| formula | symmetry | case | method | remark | result | measured |
|---|---|---|---|---|---|---|
| Co2PtPd | P4/mmm | +1% uniaxial strain along [001] | r2SCAN meta-GGA | - | density of states within about 0.2 eV of the Fermi energy 0.773 states/eV per atom; spin polarization near the Fermi level -62.18 %; max. atomic spin moment m$_{s}$ 2.166 μ_B; orbital magnetic moment of the most magnetic element 0.102 μ_B; σ$_{uniaxial}$ (tensile > 0) 2.039 GPa | - |
| rhombohedral CoPtCu$_{5}$ | R3m | +1.2% biaxial strain in the (0001) plane | r2SCAN meta-GGA | - | density of states within about 0.2 eV of the Fermi energy 0.422 states/eV per atom; spin polarization near the Fermi level -25.56 %; max. atomic spin moment m$_{s}$ 1.987 μ_B; mean biaxial stress (tension positive) 4.273 GPa | - |
| cubic YPt$_{4}$Ag | F-43m | on the lattice of CaPt4Ag | LDA (VWN) | - | density of states within about 0.2 eV of the Fermi energy 0.680 states/eV per atom | - |
| tetragonal InAlAsSb | P4/mmm | on the lattice of InGaAsSb | DFT-LDA | - | density of states within about 0.2 eV of the Fermi energy 0.545 states/eV per atom; mean carrier speed at the Fermi energy 7.383 10⁵ m/s | - |
| tetragonal HfNi$_{2}$Al$_{5}$ | I4/mmm | -4.5% biaxial strain in the (001) plane | r2SCAN meta-GGA | - | density of states within about 0.2 eV of the Fermi energy 0.254 states/eV per atom; total energy per atom referenced to zero strain 53.39 meV atom⁻¹; mean biaxial stress (tension positive) -14.26 GPa | - |
| tetragonal TiMo$_{4}$Ge$_{3}$ | I4/mmm | on the lattice of TiRu4Ge3 | BEEF-vdW | - | density of states within about 0.2 eV of the Fermi energy 0.943 states/eV per atom | - |
| monoclinic Ag$_{3}$Al$_{5}$ | Cm | +2% biaxial strain in the (001) plane | DFT-LDA | - | density of states within about 0.2 eV of the Fermi energy 0.292 states/eV per atom | - |
| tetragonal Sc$_{4}$RuCo | I422 | at 4 GPa | r²SCAN+SOC | - | density of states within about 0.2 eV of the Fermi energy 0.895 states/eV per atom | - |
| cubic MnNi$_{3}$S$_{4}$ | P-43m | on the lattice of ZnNi3S4 | SOGGA | - | density of states within about 0.2 eV of the Fermi energy 0.587 states/eV per atom | - |
| Ta4W | I4/m | - | DFT-LDA | - | density of states within about 0.2 eV of the Fermi energy 1.040 states/eV per atom | - |
| tetragonal CuBeSe$_{2}$ | I-42d | -1% uniaxial strain along [110] | HSE06 hybrid DFT | - | density of states within about 0.2 eV of the Fermi energy 0.505 states/eV per atom | - |
| tetragonal WMoCo$_{2}$ | P4/mmm | - | MS2 | - | density of states within about 0.2 eV of the Fermi energy 0.521 states/eV per atom; mean carrier speed at the Fermi energy 5.994 10⁵ m/s | - |
| orthorhombic Cu$_{3}$Te$_{2}$ | Cmcm | - | DFT (PBEsol) | - | density of states within about 0.2 eV of the Fermi energy 0.457 states/eV per atom | - |
| orthorhombic RePd$_{5}$ | Cmmm | +2.4% biaxial strain in the (001) plane | DFT (PBEsol) | - | density of states within about 0.2 eV of the Fermi energy 0.921 states/eV per atom; total energy per atom referenced to zero strain 14.52 meV atom⁻¹; mean biaxial stress (tension positive) 6.270 GPa | - |
| tetragonal Pt$_{5}$Sn$_{2}$ | P4/mmm | +2% uniaxial strain along [110] | SCAN | - | density of states within about 0.2 eV of the Fermi energy 0.193 states/eV per atom | - |
| orthorhombic GeSi$_{7}$C$_{2}$ | Imm2 | at 3 GPa | HSE06 hybrid DFT | - | density of states within about 0.2 eV of the Fermi energy 0.176 states/eV per atom | - |
| tetragonal CuCdGe$_{2}$As$_{4}$ | I-4 | +2.4% biaxial strain in the (001) plane, other dimensions held | HSE06 hybrid DFT | doubtful: the average over energy may be far from the value at the Fermi level itself, and can even change the other way | density of states within about 0.2 eV of the Fermi energy 0.433 states/eV per atom | - |
| gamma-MnS | P63mc | - | DFT (PBEsol) | not the ground state | density of states within about 0.2 eV of the Fermi energy 0.473 states/eV per atom; mean carrier speed at the Fermi energy 1.806 10⁵ m/s; spin polarization near the Fermi level -48.98 %; max. atomic spin moment m$_{s}$ 4.283 μ_B; MAE (positive for easy axis) -0.009 meV atom⁻¹; MAE density (easy axis if positive) -0.064 MJ/m³ | ordered moment 5 μB (wurtzite, for Mn) |
| tetragonal Pt$_{5}$SnP | P4/mmm | - | HISS | - | density of states within about 0.2 eV of the Fermi energy 0.275 states/eV per atom | - |
| trigonal W$_{2}$Ge | P-31m | - | DFT-LDA | - | density of states within about 0.2 eV of the Fermi energy 0.497 states/eV per atom | - |
| orthorhombic LaGaAsBi | C222$_{1}$ | on the lattice of LaGaSbBi | r2SCAN meta-GGA | doubtful | density of states within about 0.2 eV of the Fermi energy 0.051 states/eV per atom | - |
| orthorhombic SnGe$_{3}$C$_{6}$ | Imm2 | - | r2SCAN meta-GGA | - | density of states within about 0.2 eV of the Fermi energy 0.126 states/eV per atom | - |
| cubic CmPt$_{2}$ | Fd-3m | at 3 GPa | DFT (PBEsol) | - | density of states within about 0.2 eV of the Fermi energy 0.498 states/eV per atom; max. atomic spin moment m$_{s}$ 6.677 μ_B | - |
| rhombohedral FeNiMn$_{2}$O$_{6}$ | R3 | - | vdW-DF-C09 | not the ground state | density of states within about 0.2 eV of the Fermi energy 0.570 states/eV per atom; spin polarization near the Fermi level -86.11 %; max. atomic spin moment m$_{s}$ 3.764 μ_B | - |
| cubic Os$_{3}$Ge | Pm-3m | on the lattice of Fe3Ge | DFT (PBEsol) | - | density of states within about 0.2 eV of the Fermi energy 1.306 states/eV per atom; mean carrier speed at the Fermi energy 3.660 10⁵ m/s | - |
| monoclinic AgCu | P2$_{1}$/m | -0.75% uniaxial strain along [001] | r2SCAN meta-GGA | - | density of states within about 0.2 eV of the Fermi energy 0.301 states/eV per atom; total energy per atom referenced to zero strain 0.316 meV atom⁻¹; σ$_{uniaxial}$ (tensile > 0) -0.681 GPa | - |
| tetragonal Sn$_{5}$Si$_{3}$ | P-4m2 | - | BEEF-vdW | - | density of states within about 0.2 eV of the Fermi energy 0.108 states/eV per atom | - |
| rutile NbO$_{2}$ | - | - | r²SCAN+SOC | - | density of states within about 0.2 eV of the Fermi energy 0.469 states/eV per atom; structural energy difference relative to the I41/a form 47.21 meV atom⁻¹ | - |
| Ti2Sn | P63/mmc | +2.4% shear strain between [1-100] and [0001] | r²SCAN+SOC | doubtful: the average over energy may be far from the value at the Fermi level itself, and can even change the other way | density of states within about 0.2 eV of the Fermi energy 0.479 states/eV per atom | - |
| hexagonal Zr$_{3}$Ir$_{2}$RhAl$_{3}$ | P-62m | - | HSE06 hybrid DFT | - | density of states within about 0.2 eV of the Fermi energy 0.384 states/eV per atom | - |
| Ba2SrIrSe6 | Fm-3m | - | DFT-LDA | - | density of states within about 0.2 eV of the Fermi energy 1.341 states/eV per atom | - |
| orthorhombic Mn$_{2}$Pd$_{3}$Au$_{3}$ | Pmmm | - | r2SCAN meta-GGA | - | density of states within about 0.2 eV of the Fermi energy 0.206 states/eV per atom; spin polarization near the Fermi level 54.41 %; isotropic shear modulus μ (Hill approximation) 59.76 GPa; aggregate Young's modulus Y (VRH) 158.9 GPa; max. atomic spin moment m$_{s}$ 4.362 μ_B; Hill-averaged Poisson ratio 0.330 | - |